Simulation summary

DFT (PBEsol) predicts that Nb5Pd4As4 (I4/m) (r2SCAN-optimized geometry) has a Sharvin conductance per unit area through the (001) plane of 0.331 ×10¹⁵ S/m², a Sharvin conductance per unit area through the (100) plane of 0.283 ×10¹⁵ S/m², a Sharvin conductance per unit area through the (110) plane of 0.280 ×10¹⁵ S/m², a Sharvin conductance per unit area through the (101) plane of 0.326 ×10¹⁵ S/m² and a Sharvin conductance per unit area through the (111) plane of 0.321 ×10¹⁵ S/m².
LAK predicts that beta-Ni3Sb (Fm-3m) (r2SCAN-optimized geometry) (remark: the lattice has imaginary phonons at 295 K in one or more functionals) has a Sharvin conductance per unit area through the (001) plane of 1.13 ×10¹⁵ S/m², a Sharvin conductance per unit area through the (110) plane of 1.08 ×10¹⁵ S/m² and a Sharvin conductance per unit area through the (111) plane of 1.11 ×10¹⁵ S/m².